DFT results

HSE06 predicts that a Si dangling bond (backed by three Si, a centre of the Pb family) with added NH2 near the interface of SiO2 on Si0.75Ge0.25(110) pseudomorphic to Si (0.8 Å into the Si0.75Ge0.25 from interface 2) (remark: one site in one model; shallow levels aren't counted; a lower structure may be missing; its depth differs with its charge) has a stable charge from the valence band maximum to the conduction band minimum of Si0.75Ge0.25 of 0.00 e.